First-principles data

HSE06 ΔSCF on r²SCAN+rVV10 geometries run on β-Si3N4(0001) with 6.0 NH2 and 6.0 NH per nm², N atom (in AlCl2H5HfN3; bonded to 2 H and Hf) of the adsorbed product of the step Hf-N-H* + AlCl3 → Hf-N-AlCl2* + HCl (earlier: HfCl4 binds at N-H and loses Cl as HCl, then NH3 replaces the grafted group's Cl with NH2, releasing HCl (three times)), coverage 0.67 per nm² (remark: its lab check passed, but had no case like this; the product may have lower forms) finished: N 1s BE (vs. E_vac of the adsorbate-free surface, one-point calibration to experiment) = 400.75 eV, N 1s relative binding energy (substrate line set to zero) = 0.32 eV